First-principles data

Crystal  Symmetry  System  Method  Remark  Defect formation energy [eV]
Ga<sub>6</sub>Se<sub>5</sub>S  P3m1  neutral interstitial selenium (Se<sub>i</sub>), vs. pure elements, 36 atoms/cell  r2SCAN+rVV10  doubtful: it includes the strain energy of another functional's geometry  1.87
InZnCsCl<sub>6</sub>  P312  neutral interstitial fluorine atom (F<sub>i</sub>), vs. pure elements, 27 atoms/cell  mBEEF  doubtful: it includes the strain energy of another functional's geometry  -1.13
Ge<sub>6</sub>C  R3m  neutral interstitial carbon (C<sub>i</sub>), C-rich limit, 42-atom supercell  r2SCAN+rVV10  doubtful: it includes the strain energy of another functional's geometry  0.96
ordered GaSe<sub>0.75</sub>S<sub>0.25</sub>  C2/m  neutral selenium on the sulfur site (Se<sub>S</sub>), vs. pure elements, 32 atoms/cell  r2SCAN+D3(BJ)  -  0.28
SnPt3Se8  C2/m  neutral F interstitial, 24-atom cell, from the pure elements  PET-MAD-S 1.6 (machine-learned potential)  doubtful: it includes the strain energy of another functional's geometry  -1.18
In<sub>8</sub>Mg<sub>3</sub>Ca<sub>3</sub>  C2/m  neutral calcium-site vacancy (V<sub>Ca</sub>) (17-fold site), vs. pure elements, 28 atoms/cell  r2SCAN+SOC  doubtful: it includes the strain energy of another functional's geometry  1.97
InGa2AlSb4  P-4m2  neutral Al-on-Sb antisite (next to 2 Ga and 2 In), 32-atom cell, from the pure elements  r2SCAN+rVV10  -  1.66
Al<sub>2</sub>Cu<sub>9</sub>Y<sub>3</sub>  C2/m  neutral aluminum on the copper site (Al<sub>Cu</sub>) (10-fold site), vs. pure elements, 28 atoms/cell  r2SCAN  -  -0.51